Simulation summary

With LDA, we obtain for orthorhombic Zr2LaNaO6 (#31) (remark: doubtful: it includes the strain energy of another functional's geometry) a structural energy difference relative to the R3 form of -18.30 meV per atom.